Computed values

1. O-adsorbed Nb(110) (θ = 9.8 O/nm², initially adsorbate-free surface), surface area of 0.92 nm² per cell: r²SCAN+rVV10 (remark: from a provisional projection) ⟨ICOHP⟩ of intact Nb–Nb back bonds, before modification, surface Nb sites taking up 2 added O -2.13 eV, bond-averaged ICOHP for intact back bonds from surface Nb with 2 added O to neighboring Nb, after modification -1.68 eV